Computed values

Task: estimate the MACE-MPA-0 (machine-learned potential) result for cubic PtNiAl2 (Fm-3m).
Answer: formation energy from the elements -0.8 eV/atom